Computed values

Q: What does r²SCAN+SOC give for CuRh5Y6 in #65 (remark: doubtful: it includes the strain energy of another functional's geometry)?
A: The enthalpy of formation is -0.8 eV per atom.

Q: What does OFR2 give for Ga2MgTe4 in #121 (remark: doubtful: it includes the strain energy of another functional's geometry)?
A: The enthalpy of formation is -0.5 eV per atom.

Task: estimate the PET-MAD-S 1.6 (machine-learned potential) result for Ga2Au2Y in #129.
Answer: enthalpy of formation -0.7 eV per atom

Task: estimate the HSE06 result for Ga2Zn2Sc in #139 (remark: doubtful: it includes the strain energy of another functional's geometry).
Answer: enthalpy of formation -0.3 eV per atom

Q: What does r2SCAN give for RuFe3Y2As2P2 in #5?
A: The enthalpy of formation is -0.8 eV per atom.

Task: estimate the MACE-MPA-0 (machine-learned potential) result for Al3RhHf2 in #166.
Answer: enthalpy of formation -0.7 eV per atom

Q: What does PBEsol give for CaCuAu3Al8 in C2/m?
A: The enthalpy of formation is -0.3 eV per atom.

Q: What does PBEsol give for SnMn3N in #63?
A: The enthalpy of formation is -0.2 eV per atom.

Q: What does r2SCAN give for MoHf3S4Te2Se2 in #8?
A: The enthalpy of formation is -1.2 eV per atom.

Task: estimate the LDA result for Ag2MgSiTe2S2 in #5 (remark: doubtful: it includes the strain energy of another functional's geometry).
Answer: enthalpy of formation -0.4 eV per atom

Q: What does LDA give for Cd2Hg2SeTe3 in P-4m2?
A: The enthalpy of formation is -0.3 eV per atom.

Task: estimate the HSE06 result for delta-Ni2Al3 (remark: doubtful: it includes the strain energy of another functional's geometry).
Answer: enthalpy of formation -0.7 eV per atom
In experiments on it, the formation enthalpy is -282.4 kJ/mol, or -0.5854 eV/atom (hexagonal, 298 K).